DFT results

[r²SCAN] Au3SbS3 in No. 161: B0 = 32 GPa
[r²SCAN] MoRuSi in Pnma: B0 = 268 GPa
[r²SCAN] Hf3Ti2Al4 in No. 12: B0 = 118 GPa
[r²SCAN] BaZn12 in I4/mmm: B0 = 67 GPa
[r²SCAN+U] Ba2Ni3F10 in No. 12: B0 = 81 GPa
[r²SCAN] Sr3Ga2TaO9 in No. 164: B0 = 173 GPa
[r²SCAN] Sc3Ag2Zn4 in No. 12: B0 = 86 GPa
[r²SCAN] SmFe2Ge2 in No. 139: B0 = 111 GPa